Computed values

With HSE06, we obtain for the (001) surface of orthorhombic Ba2SiO4 (space group Pnma) (ending in Ba over 2 O, from the bulk band edges) an IP of 5.03 eV. Calculations on the (010) surface of CaTi5O11 (space group Pnma) (ending in O over O and Ti2O, from the bulk band edges) with r2SCAN yield an IP of 7.17 eV. With r2SCAN, we obtain for the (150) surface plane of layered perovskite Sr<sub>2</sub>Nb<sub>2</sub>O<sub>7</sub> (space group #36) (top layer SrO<sub>2</sub>, then Nb, from the bulk band edges) an IP of 6.55 eV. Calculations on the (100) surface plane of Sr<sub>2</sub>GeF<sub>8</sub> (space group #12) (top layer Sr, then 3 F, from the bulk band edges) with r2SCAN yield an IP of 6.80 eV. With r2SCAN, we obtain for the (101) surface of MgSe2 (space group Pnnm) (ending in Se over Mg, from the bulk band edges) an IP of 5.57 eV. With r2SCAN, we obtain for the (010) surface plane of La<sub>2</sub>SiO<sub>4</sub>Se (space group #57) (top layer La, then 2 O, from the bulk band edges) an IP of 4.10 eV. With HSE06, we obtain for the (001) surface plane of TlAlI<sub>4</sub> (space group #14) (top layer I, then I and TlAl, from the bulk band edges) an IP of 7.11 eV. Calculations on the (010) surface of clinopyroxene MgGeO3 (space group C2/c) (ending in 2 O over Mg, from the bulk band edges) with r2SCAN yield an IP of 7.07 eV. Calculations on the (001) surface plane of BiRuO<sub>5</sub> (space group #1) (top layer O, then O and O, from the bulk band edges) with r²SCAN+rVV10 yield an IP of 6.93 eV. With HSE06, we obtain for the (112) surface plane of GaVO<sub>4</sub> (space group #82) (top layer O, then GaV, from the bulk band edges) an IP of 9.93 eV. With HSE06, we obtain for the (0001) surface plane of K<sub>3</sub>Mo<sub>2</sub>Br<sub>9</sub> (space group #176) (top layer K, then 3 Br, from the bulk band edges) an IP of 6.35 eV. With HSE06, we obtain for the (100) surface plane of TaPtAl (space group #216) (top layer Pt, then TaAl, from the bulk band edges) an IP of 5.62 eV. With r2SCAN, we obtain for the (001) surface plane of Sr<sub>3</sub>Ga<sub>2</sub>O<sub>6</sub> (space group #139) (top layer O, then Sr, from the bulk band edges) an IP of 4.26 eV. With r2SCAN, we obtain for the (102) surface plane of Cu<sub>4</sub>CdZnSn<sub>2</sub>S<sub>8</sub> (space group #111) (top layer S, then Cu<sub>2</sub>ZnSnS<sub>2</sub>, from the bulk band edges) an IP of 5.49 eV. With HSE06, we obtain for the (110) surface of alpha-P3N5 (space group C2/c) (ending in half a plane of P2N4 over P, from the bulk band edges) an IP of 6.96 eV. Calculations on the (010) surface plane of Sr<sub>2</sub>Ir(OH)<sub>8</sub> (space group #14) (top layer H, then O, from the bulk band edges) with HSE06 yield an IP of 5.28 eV.